Q: What does r2SCAN give for neutral interstitial Al in ordered In₀.₂₅Ga₀.₂₅Al₀.₅P [Pmm2] (64-atom cell, chemical potentials of the pure elements) (remark: doubtful)?
A: The energy of formation is 3.20 eV.

Task: estimate the HSE06 result for a neutral Pd vacancy (site 2 of 3) in Sn₃Pd₄SrBa₂ [P4̄m2] (30-atom cell, chemical potentials of the pure elements) (remark: doubtful: it includes the strain energy of another functional's geometry).
Answer: energy of formation 1.61 eV

Q: What does MACE-MPA-0 (machine-learned potential) give for a neutral As-on-In antisite (site 7 of 7) in In7GaAsSb7 [Cm] (48-atom cell, from the pure elements)?
A: The energy of formation is 0.98 eV.

Task: estimate the HSE06 result for a neutral Sr vacancy in AlSr₂BaO [Pmmm] (30-atom cell, chemical potentials of the pure elements) (remark: doubtful: it includes the strain energy of another functional's geometry).
Answer: energy of formation 1.14 eV

Task: estimate the PBEsol result for a neutral N vacancy in VTiN [P3m1] (27-atom cell, chemical potentials of the pure elements).
Answer: energy of formation 4.30 eV

Q: What does PET-MAD-S 1.6 (machine-learned potential) give for a neutral La vacancy (17-fold site) in La₅Si₃O [Fmmm] (36-atom cell, chemical potentials of the pure elements)?
A: The energy of formation is 2.22 eV.

Task: estimate the PET-OMAD-S (machine-learned potential) result for a neutral Rh-on-Pt antisite in ZnPtRhSc [F4̄3m] (32-atom cell, chemical potentials of the pure elements).
Answer: energy of formation 0.30 eV

Task: estimate the HSE06 result for a neutral Ta-on-Ti antisite in Mo₂TaTi₂ [R3̄m] (35-atom cell, chemical potentials of the pure elements) (remark: doubtful: it includes the strain energy of another functional's geometry).
Answer: energy of formation -0.04 eV